First-principles data

Within BEEF-vdW on rescaled rev-vdW-DF2 geometries, a single Al dopant replacing a host atom 4.4 Å under the Mo(110) surface (remark: the same calculation in rev-vdW-DF2 missed its lab check on pure metals) is found to have a substitution energy (Al taken from solid Al, Mo returned to solid Mo) of -0.59 eV.
Within RPBE on rescaled rev-vdW-DF2 geometries, Al-terminated RuAl(100) with one Ru atom 1.3 Å below the surface replaced by P (remark: the same calculation in rev-vdW-DF2 missed its lab check on pure metals; run without spin, though it may be magnetic; metastable, as the impurity lies over 1 eV lower away from the site) is found to have a substitution energy (P taken from gaseous PH3 minus 3/2 H2, Ru returned to solid Ru) of 1.71 eV and a segregation energy (from the like site 4.3 Å deep, negative if this site is favored) of 0.51 eV.
Within RPBE on rescaled rev-vdW-DF2 geometries, C in place of one Ti atom 1.0 Å below the Si-terminated C54-TiSi2(111) surface (axes a < b < c, C relaxes off the site) (remark: the same calculation in rev-vdW-DF2 missed its lab check on pure metals; the clean surface is partly reconstructed) is found to have a substitution energy (C taken from gaseous CH4 minus 2 H2, Ti returned to solid Ti) of 4.48 eV.
a single Cl dopant replacing a host atom 1.8 Å under the Ir(100) surface was studied in RPBE on rescaled rev-vdW-DF2 geometries (remark: the same calculation in rev-vdW-DF2 missed its lab check on pure metals; the real surface reconstructs, unlike this one; metastable, as the impurity lies over 1 eV lower away from the site), where its substitution energy (Cl taken from gaseous HCl minus ½ H2, Ir returned to solid Ir) equals 5.66 eV and its segregation energy (from the like site 3.8 Å deep, negative if this site is favored) equals 0.20 eV.
Within r2SCAN+rVV10 on rescaled rev-vdW-DF2 geometries, the Zr_Cu defect 1.0 Å beneath the Al-terminated (001) surface of θ-CuAl₂ (Zr does not stay on-site when relaxed) (remark: the same calculation in rev-vdW-DF2 missed its lab check on pure metals; a whole plane shifted sideways, so it may depend on the slab's size) is found to have a substitution energy (Zr taken from solid Zr, Cu returned to solid Cu) of 0.46 eV.
the W_Ni defect 3.3 Å beneath the Ni/Si-terminated (010) surface of NiSi (indexed with b < a < c) was studied in RPBE on rescaled rev-vdW-DF2 geometries (remark: the same calculation in rev-vdW-DF2 missed its lab check on pure metals), where its substitution energy (W taken from solid W, Ni returned to ferromagnetic solid Ni) equals 1.92 eV and its segregation energy (from the like site 5.0 Å deep, negative if this site is favored) equals -0.14 eV.
Within r2SCAN+rVV10 on rescaled rev-vdW-DF2 geometries, the Al_Si defect 3.4 Å beneath the Si/Ti-terminated (210) surface of TiSi (axes b < c < a) (remark: the same calculation in rev-vdW-DF2 missed its lab check on pure metals) is found to have a substitution energy (Al taken from solid Al, Si returned to solid Si) of 1.06 eV and a segregation energy (from the like site 5.0 Å deep, negative if this site is favored) of 0.10 eV.
F in place of one Si atom 2.7 Å below the Si-terminated hexagonal MoSi2(10-11) surface (F does not stay on-site when relaxed) was studied in r2SCAN+rVV10 on rescaled rev-vdW-DF2 geometries (remark: the same calculation in rev-vdW-DF2 missed its lab check on pure metals), where its substitution energy (F taken from gaseous HF minus ½ H2, Si returned to solid Si) equals 2.68 eV and its segregation energy (from the like site 4.5 Å deep, negative if this site is favored) equals -0.57 eV.